DFT results

Crystal & System & Theory & Remark & Shortest bond from adsorbate Sc to surface Si [Å] & Shortest bond from adsorbate Sc to surface Sc [Å] & Shortest bond from adsorbate N to surface Sc [Å] & Shortest bond from adsorbate C to surface Sc [Å] & Shortest bond from adsorbate H to surface Sc [Å] & Longest Sc-N bond length within the adsorbate [Å] \\
\hline
Sc(cyclo[CCHCHCHCH])(Me-amd)Cp adsorbed on Sc/Si-terminated ScSi(010) (axes c < a < b) & Me-amd: N,N'-dimethylacetamidinate & rev-vdW-DF2 & an adsorbate's ring lies on the surface, and has nearly left its metal & 2.79 & 3.34 & 2.25 & 2.40 & 2.24 & 2.54 \\